Simulation summary

When TiTa₂NbC₄ (P2/m) (+1.6% uniaxial strain along [010], other dimensions held) is calculated with DFT-PBE, the mean NN distance is 2.220 angstrom, the shortest C nearest-neighbour distance is 2.213 angstrom and the maximum first-shell C–neighbour separation r_max is 2.249 angstrom.
We ran DFT-PBE on RuSi₂ (Fm-3m) (on the lattice of CoSi2) and found that its lowest zone-centre optic mode frequency (negative when imaginary) is 373.6 cm⁻¹.
We ran DFT-r2SCAN on a 2D form of MoSe₂ (-1% biaxial strain in its plane) and found that its E(ε) − E(0) is 3.148 meV/atom and its mean normal membrane stress (tension positive) is -1.503 N/m.
When Ag₂GaAlO₄ (P-3m1) is calculated with DFT-PBEsol, the lowest zone-centre optic mode frequency (negative when imaginary) is 41.31 cm⁻¹, the mean clamped-ion dielectric constant is 6.091, the orientationally averaged refractive index in the long-wavelength limit is 2.468 and the refractive index difference ne − no is -0.164.